- V3Mo [#225]: HSE electronic density of states near the Fermi level (within about 0.2 eV) 1.056 states/eV per atom, mean Fermi speed 5.877 10⁵ m/s
- NaAgCdPbO4 [#82]: vdW-DF3-opt1 electronic density of states near the Fermi level (within about 0.2 eV) 0.388 states/eV per atom
- Ti6Al2P [P-62m]: HSE electronic density of states near the Fermi level (within about 0.2 eV) 0.449 states/eV per atom
- alpha-Sn [Fd-3m]: HSE electronic density of states near the Fermi level (within about 0.2 eV) 0.010 states/eV per atom
- In2Ga3As3Bi2 [#160], cell parameters taken from In2Ga3As3Sb2: N12 electronic density of states near the Fermi level (within about 0.2 eV) 0.109 states/eV per atom
- NiCuSb2 [P-3m1], +2% biaxial strain in the (11-20) plane: HSE electronic density of states near the Fermi level (within about 0.2 eV) 0.279 states/eV per atom, mean Fermi speed 9.283 10⁵ m/s, strain energy Es 6.407 meV atom⁻¹, ⟨σ∥⟩ (tension positive) 2.656 GPa
- BaSr2Ga [#99]: GGA-PBEsol electronic density of states near the Fermi level (within about 0.2 eV) 0.848 states/eV per atom, mean Fermi speed 2.955 10⁵ m/s, Voigt–Reuss–Hill shear modulus 11.55 GPa, modulus of elasticity (Hill average) 28.29 GPa, elastic constant C11 36.09 GPa, elastic constant C12 8.27 GPa
- MoGeSi [#123]: HISS+SOC electronic density of states near the Fermi level (within about 0.2 eV) 0.049 states/eV per atom